Computed values

[PBEsol] V3IrAl2 in P6/mmm, no. 191, (20-21) slab: surface formation energy = 2.32 J/m2
[r2SCAN] Ti2TaC3 in C2/m, no. 12: modulus of rigidity (G) = 219 GPa, E = 525 GPa
[r2SCAN] Rb3Cr7O12 in C2/m, no. 12: incompressibility = 122 GPa
[r2SCAN] CeTh2C6 in C2/c, no. 15: atomic volume = 15.5 A^3/atom